First-principles data

## Tl₄IrS₄ (C2/m)
DFT-HSE06 results
lowest optical phonon at the zone centre (negative if imaginary): 16.92 cm⁻¹

## Ta2Nb4FeIr (Pm)
MACE-MPA-0 (machine-learned potential) results
lowest optical phonon at the zone centre (negative if imaginary): 72.14 cm⁻¹

## carbon dioxide (P4₂/mnm)
r2SCAN+D3(BJ) results
lowest optical phonon at the zone centre (negative if imaginary): 102.6 cm⁻¹

## MnFe5Co6 (Cmmm)
MEAM (force field) results
lowest optical phonon at the zone centre (negative if imaginary): 128.9 cm⁻¹

## C₄H₄N₈O₂ (P2₁/c), pressurized to 1.5 GPa
rVV10 results
lowest optical phonon at the zone centre (negative if imaginary): 59.18 cm⁻¹

## CrP2 (P-6m2)
vdW-DF3-opt1 results
lowest optical phonon at the zone centre (negative if imaginary): 297.6 cm⁻¹

## Fe₇Pt (P4/mmm)
SevenNet-0 (machine-learned potential) results
lowest optical phonon at the zone centre (negative if imaginary): 22.52 cm⁻¹

## methane (I4̄3m), pressurized to 1.5 GPa
vdW-DF results
lowest optical phonon at the zone centre (negative if imaginary): 212.1 cm⁻¹

## MgYRh2Ga2 (P-3m1)
DFT-PBEsol results
lowest optical phonon at the zone centre (negative if imaginary): 103.9 cm⁻¹

## Pb7Se6Te (C2/m)
PET-OMat-S (machine-learned potential) results
lowest optical phonon at the zone centre (negative if imaginary): 18.82 cm⁻¹

## TaRuNiSi₃ (R3m)
PET-OMat-S (machine-learned potential) results
lowest optical phonon at the zone centre (negative if imaginary): 104.4 cm⁻¹

## C₁₀Br₈ (P2₁/c)
rVV10 results
lowest optical phonon at the zone centre (negative if imaginary): 20.52 cm⁻¹

## C₂₂H₁₂N₂O₂S (P1̄), pressurized to 0.5 GPa
rVV10 results
lowest optical phonon at the zone centre (negative if imaginary): 36.56 cm⁻¹

## Y2PN2 (I4/mmm)
DFT-PBEsol results
lowest optical phonon at the zone centre (negative if imaginary): 105.3 cm⁻¹

## Y₃Sc₃B₂N₈ (R3m)
PET-OMat-S (machine-learned potential) results
lowest optical phonon at the zone centre (negative if imaginary): -533.1 cm⁻¹

## Pd2Au2Al (I4/mmm)
PET-OMat-S (machine-learned potential) results
lowest optical phonon at the zone centre (negative if imaginary): 63.75 cm⁻¹

## PdCuIn₂ (P6̄m2)
PET-OMat-S (machine-learned potential) results
lowest optical phonon at the zone centre (negative if imaginary): 78.11 cm⁻¹

## Pb₄HgS₃Se₂ (I4/mmm)
DFT-PBEsol results
lowest optical phonon at the zone centre (negative if imaginary): -48.34 cm⁻¹
reflectance at 589 nm: 52.74 %
refractive index at 589 nm: 4.626
extinction coefficient at 589 nm: 2.739
refractive index at 193 nm: 1.068
extinction coefficient at 193 nm: 1.566

## SrTiP₂O₈ (P3̄m1)
MACE-MPA-0+D3(BJ) (machine-learned potential) results
lowest optical phonon at the zone centre (negative if imaginary): -86.12 cm⁻¹

## Fe₂CuAlC (P4/mmm)
DFT (LDA) results
lowest optical phonon at the zone centre (negative if imaginary): 97.60 cm⁻¹

## RuBi2AlO6 (R-3)
DFT-PBEsol results
lowest optical phonon at the zone centre (negative if imaginary): 94.10 cm⁻¹

## VFe2Al (Fm-3m)
DFT (LDA) results
lowest optical phonon at the zone centre (negative if imaginary): 242.5 cm⁻¹

## Ge5SnS5Se (Pm)
PET-OMat-S (machine-learned potential) results
lowest optical phonon at the zone centre (negative if imaginary): 52.64 cm⁻¹

## ordered Hf₀.₅Ti₁.₅P (I4mm)
DFT-PBEsol results
lowest optical phonon at the zone centre (negative if imaginary): 135.0 cm⁻¹